In2LaMg3 [Immm, #71] by r2SCAN → reflectance at 450 nm 60 %, reflectance at 550 nm 67 %, reflectance at 633 nm 64 %, reflectance at 650 nm 63 %
NaLiOsCl6 [P-31c] by r2SCAN → magnetic moment per atom 0.0 μB/atom
Ga2Pd7Sn [I4/mmm, #139] by r2SCAN → electron occupation of the 4d subshell per palladium atom 9.3, band center ε_4d − E_F of occupied Pd states -2.93 eV, electron occupation of the 4s subshell per gallium atom 1.2, band center ε_4s − E_F of occupied Ga states -7.03 eV, electron occupation of the 4p subshell per gallium atom 2.1, band center ε_4p − E_F of occupied Ga states -3.43 eV
Ho2S6ScTl3 [C2/m, #12] by r²SCAN+rVV10 → energy separation between the two highest valence bands 1.00 eV
AgCrTiS4 [P1] by r2SCAN → atomic volume 20 Å^3/atom
AlCaCu2Zn [Imm2, #44] by r2SCAN → reflectance at 450 nm 65 %, reflectance at 550 nm 79 %, reflectance at 633 nm 77 %, reflectance at 650 nm 77 %
rubidium gadolinium bis(molybdate) (RbGdMo2O8) [P-3m1, #164] by r2SCAN → NN Mo–O separation 1.72 angstrom, NN Gd–O separation 2.28 angstrom, NN Rb–O separation 3.03 angstrom
Ga3GeLa2 [Fmmm, #69] by r2SCAN → width of the hyperbolic region 0.00 eV, mean imaginary dielectric constant ε₂ due to interband transitions at wavelengths of 800 to 2500 nm 16
TiSi2-type titanium digermanide by r2SCAN → compression modulus 122 GPa
MgIr4B4 [P42/nmc] by r2SCAN → CIELAB lightness L* 76, CIELAB a* 0.00, b* (CIELAB color) 0.00, metric chroma C*_ab 0.00
AsP2Se3Y6 [C2/m, #12] by r2SCAN → C44 84.3 GPa, C55 48.1 GPa, C66 43.2 GPa, C15 19.7 GPa, C25 -9.6 GPa, C35 -6.7 GPa
RaSrCrAmO6 [C2/c] by r²SCAN+U → electron density-of-states effective mass 3.5 m_e, effective DOS N_c (T = 300 K) 1.6e+20 cm⁻³, ΔE to next CB (same spin) 0.00 eV, E_CBM(opposite spin) − E_CBM 1.53 eV, hole effective mass m_p* 2.8 m_e, m*_DOS,h 5.3 m_e
BrGaI [P1, #1] by r²SCAN+rVV10 → electron density-of-states effective mass 0.68 m_e, effective DOS N_c (T = 300 K) 1.4e+19 cm⁻³, E_CB2 − E_CB1 1.04 eV, hole effective mass m_p* 1.2 m_e, m*_DOS,h 3.8 m_e, effective valence band density of states (300 K) 1.9e+20 cm⁻³
iron tetraphosphide (FeP4) [P21/c, #14] by r2SCAN → energy separation between the two highest valence bands 0.00 eV
Ag5Au2Bi [Immm, #71] by r2SCAN → average QTAIM charge of Ag 0.08 e, average QTAIM charge of Au -0.35 e, average QTAIM charge of Bi 0.32 e
Cs2SSiTe2 [C2/m, #12] by r²SCAN+rVV10 shifted to the HSE06 gap → refractive index at 589 nm for light polarized along b 2.03, refractive index at 589 nm at 57° to the c axis 2.21, principal refractive index at 589 nm (19° from a) 2.35
KB5O7(OH)2·H2O [P21/c] by HSE06 → calculated E_gap 8.2 eV
Cm4Zr3TiO14 [R-3m, #166] by r2SCAN → calculated E_gap 2.7 eV
Au3Pd13 [Amm2, #38] by r2SCAN → minimum Pd–Pd interatomic distance 2.76 angstrom, NN Pd–Au separation 2.77 angstrom
Ge3Ir6SiSr [P-6m2, #187] by r2SCAN → strontium electric field gradient (V_zz) -3.21 ×10²¹ V/m², quadrupole asymmetry parameter for strontium 0.00, unsigned quadrupole coupling constant (QCC) of Sr 23.7 MHz, highest-frequency Sr NQR line 3.95 MHz, germanium electric field gradient (V_zz) 6.87 ×10²¹ V/m², quadrupole asymmetry parameter for germanium 0.74
C2H8N4O6Zn [P-1, #2] by r²SCAN with spin–orbit coupling → spin splitting ΔE_VB 0.00 meV, k-linear spin-splitting coefficient of the valence band 0.00 eV Å, spin splitting Δ_CB 0.00 meV, SOC-induced spin-splitting parameter α (conduction band) 0.00 eV Å
MnRhRuSn [F-43m, #216] by r2SCAN → average QTAIM charge of Mn 0.84 e, average QTAIM charge of Ru -0.68 e, average QTAIM charge of Rh -0.78 e, average QTAIM charge of Sn 0.62 e
C8H15N3O3S [P-1, #2] by r²SCAN+rVV10 → average QTAIM charge of C 0.17 e, average QTAIM charge of H 0.12 e, average QTAIM charge of O -0.58 e, average QTAIM charge of N -0.60 e, average QTAIM charge of S 0.31 e
Bi2GaKRb2 [Ibam, #72] by r²SCAN+rVV10 → energy separation between the two highest valence bands 0.00 eV
Co2VIn [P4/mmm] by r2SCAN → bare plasma frequency ω_pl 2.12 eV, rms Fermi velocity ⟨v_F²⟩^(1/2) 2.06 ×10⁵ m/s, ρλ 29.8 ×10⁻¹⁶ Ω m², lowest Drude plasma frequency 1.35 eV, maximum plasma frequency 2.41 eV, electrical resistivity times electron mean free path (ρ·λ) for transport along the best axis 21.7 ×10⁻¹⁶ Ω m²
Cs2MnAlS4 [Fddd] by r²SCAN+rVV10 → calculated direct gap E_g^dir 0.50 eV
CrMo3Nb4 [P4/mmm, #123] by r2SCAN → electron occupation of the 4d subshell per niobium atom 4.2, band center ε_4d − E_F of occupied Nb states -2.11 eV, electron occupation of the 4d subshell per molybdenum atom 5.3, band center ε_4d − E_F of occupied Mo states -2.03 eV, electron occupation of the 3d subshell per chromium atom 5.1, band center ε_3d − E_F of occupied Cr states -1.52 eV
CGaV2 [R3m, #160] by r2SCAN → compression modulus 189 GPa
SeSn3 [Pmm2, #25] by r²SCAN+rVV10 → NN Sn–Se separation 2.82 angstrom, minimum Sn–Sn interatomic distance 2.99 angstrom
CuAuGa [I4mm] by r2SCAN → NN Au–Ga separation 2.64 angstrom, NN Cu–Ga separation 2.69 angstrom
WCo2Ni [P4/mmm] by r2SCAN → W 5d projected DOS at the Fermi level (states/eV per W atom) 0.54, Co 3d projected DOS at the Fermi level (states/eV per Co atom) 0.37, Ni 3d projected DOS at the Fermi level (states/eV per Ni atom) 0.29
Cs2EuH4 [I4/mmm, #139] by r²SCAN+rVV10 → electron effective mass m* 0.70 m_e